Simulation summary

| Compound | Symmetry | System | Method | Remark | Result |
|---|---|---|---|---|---|
| TmTaO4 | P2/c | (010) surface, ending in 2 O over Tm, from the bulk band edges | r²SCAN | 4f levels left out | valence band maximum below the vacuum level 8.07 eV |
| Li₂ZnSiO₄ | P2₁/c | (021) face, outermost layer 2 Li, subsurface 2 O, from the bulk band edges | r²SCAN | - | conduction band minimum below the vacuum level 1.87 eV |
| La2Mo3O12 | C2/c | (010) surface, ending in 4 O over 2 O, from the bulk band edges | HSE | - | valence band maximum below the vacuum level 8.45 eV |
| RhSbS₃ | Pnma | antimony-site vacancy (VSb), in the growth that favours it most | r²SCAN with HSE06 band edges | further charges may be stable | E_form (EF at midgap) 1.01 eV |